First-principles data

| Crystal | Symmetry | System | Theory | Remark | Result |
|---|---|---|---|---|---|
| ScInAlN3 | P3m1, trigonal | lead-for-indium substitution (Pb_In) (site 1 of 2), 1/6 substitution | DFT (PBEsol) | doubtful | net spin moment of the cell 0.109 μB; largest spin moment on one atom 0.018 μB |
| Ir2CoZn | R3m, rhombohedral | - | DFT (PBEsol) | without LO-TO splitting | highest zone-center phonon frequency 285 cm⁻¹ |
| Pb4Cd3SnSe8 | Pm | neutral Cd vacancy (site 1 of 3), 32-atom cell | HSE12s | - | calculated widest gap near the Fermi level 0.507 eV; calculated gap between filled and empty levels 0.507 eV |
| Zr2Sn | I4/mcm, tetragonal | - | PET-OMat-S (machine-learned potential) | - | elastic constant C44 82.12 GPa; Poisson's ratio (Hill average) 0.239; longitudinal speed of sound in a polycrystal 5.225 km/s; transverse speed of sound in a polycrystal 3.060 km/s; elastic Debye temperature 354.9 K |
| La4GeBiTe2 | P2/m, monoclinic | antimony-for-bismuth substitution (Sb_Bi), 1/4 substitution | mBEEF | - | density of states within about 0.4 eV of the Fermi level 0.360 states/eV per atom |
| Y3Rh2Sn | - | (101)-oriented slab, thickness ≈ 10 Å, indices referred to the ordered cell | mBEEF | - | density of states within about 0.2 eV of the Fermi level 0.584 states/eV per atom |
| In4PSb3 | R3m, rhombohedral | (11-20) slab, 11.2 Å thin film | SG4 | - | electron affinity 4.0 eV |
| ZrCuSn | P31m, trigonal | neutral tin vacancy defect (Vac_Sn) (6-fold site), 27-atom host supercell | GAM | - | density of states within about 0.4 eV of the Fermi level 0.537 states/eV per atom |
| Ag2HgGeS2Te2 | Fmm2, orthorhombic | bromine-for-tellurium substitution (Br_Te), 1/8 substitution | HSE06 hybrid DFT | - | substitution energy 0.2 eV |
| ZrTaC2 | P3m1, trigonal | - | BEEF-vdW | - | density of states within about 0.4 eV of the Fermi level 0.270 states/eV per atom |
| Fr3KBr2Cl2 | Cmmm | - | MS0 | - | formation energy -2.0 eV per atom |
| SrSnS2 | Pmn21 | (100) surface, 10.4 Å film | HSE06 hybrid DFT | doubtful: it includes the strain energy of another functional's geometry | surface energy 0.6 J/m² |